DFT results

Within r2SCAN+rVV10, Pt_Pb in rock-salt lead(II) selenide (space group No. 225) is found to have a nearest-neighbour Pt–Se distance, charge state +2 of 2.56 Å, a Pt displacement from the ideal lattice site, charge state +2 of 0.05 Å, a nearest-neighbour Pt–Se distance, charge state 0 of 2.54 Å and a Pt displacement from the ideal lattice site, charge state 0 of 0.01 Å.